DFT results

| compound | symmetry | case | functional | mean atomic volume [A^3/atom] |
|---|---|---|---|---|
| AlZr2N3 | Immm | - | r²SCAN-L | 11.0 |
| Mg3Zn4Se7 | R3 | - | r2SCAN | 24.2 |
| Cu3ZrY2 | P-3m1 | - | N12 | 19.3 |
| Ni2Ga2Sn | P-3m1 | -3% biaxial strain in the (0001) plane | r2SCAN | 14.7 |
| Cd4STeSe2 | Pc | - | r2SCAN | 29.4 |
| Zn2Cu2MgSr | P-3m1 | - | HSE03 | 20.3 |
| InSc3N4 | I4/mmm | - | HSE06 | 11.6 |
| Ga5As2Sb3 | Imm2 | - | GAM | 28.8 |
| Al2AsPSe6Te2 | P1 | - | PBEsol | 27.1 |
| YNi4Cu | F-43m | - | r2SCAN | 13.1 |
| TiTaCN | R3m | - | rev-vdW-DF2 | 10.3 |
| Zn2Cd2SeS2Te | Cm | - | PBEsol | 24.8 |